formula & space group & system & functional & remark & result & measured \\
\hline
tetragonal GaIn2Sb3 & I-4m2, no. 119 & - & PBEsol & - & bulk modulus 45 GPa & - \\
Hg7S3Te4 & Imm2 & - & MACE-MPA-0 (machine-learned potential) & - & shear modulus (Hill average) 13.56 GPa; Young's modulus (Hill average) 36.13 GPa; Poisson's ratio (Hill average) 0.332; longitudinal speed of sound in a polycrystal 2.715 km/s; transverse speed of sound in a polycrystal 1.362 km/s; elastic Debye temperature 142.3 K & - \\
rhombohedral AlInN4Sc2 & R-3m, no. 166 & - & PET-OMat-S+D3(BJ) (machine-learned potential) & - & volume 10.8 Å³/atom & - \\
orthorhombic GaHfTa & Ima2, no. 46 & - & LDA & - & energy of formation -0.38 eV/atom & - \\
tetragonal Cu2O2Sr & I4_1/amd, no. 141 & -1% uniaxial strain along [001] & rigid-ion Morse (force field) & doubtful: it relaxed to a cell whose proportions differ from the given one's by over 8% & volume 13.6 Å³/atom & - \\
orthorhombic AgCaRh & Imma, no. 74 & - & r²SCAN & - & phonon-limited resistivity at 300 K 40.7 μΩ cm & - \\
HfZr4Ag & P4/mmm & - & WC & - & density of states within about 0.2 eV of the Fermi level 1.142 states/eV per atom & - \\
tetragonal CuHfPdPt & I-4m2, no. 119 & +1.6% biaxial strain in the (001) plane & MACE-MPA-0 (machine-learned potential) & - & lowest optical phonon at the zone centre (negative if imaginary) 110.5 cm⁻¹ & - \\
cubic BaInIrTi & F-43m, no. 216 & - & PBEsol & doubtful: the cell is unstable against strain in DFT & elastic constant C11 118.5 GPa; elastic constant C12 86.02 GPa; elastic constant C44 -106.8 GPa & - \\
chalcopyrite silver aluminum sulfide & I-42d, no. 122 & +2.4% biaxial strain in the (001) plane, other dimensions held & HSE06 & - & calculated band gap 3.00 eV & unstrained AgAlS2 (chalcopyrite, I-42d): band gap 3.13 eV \\
monoclinic Rb4S4SeTe & Cm, no. 8 & on the lattice of Cs4TeSeS4 & HSE06 & - & calculated band gap 2.08 eV & - \\
orthorhombic Mo2P4TaTi & Pmm2, no. 25 & - & PBEsol & - & energy of formation -0.95 eV/atom & - \\